Task: estimate the r²SCAN result for Ho3Mg3PtIn2 (P-62m) (element: H).
Answer: mean binding energy of the H that fills it 0.38 eV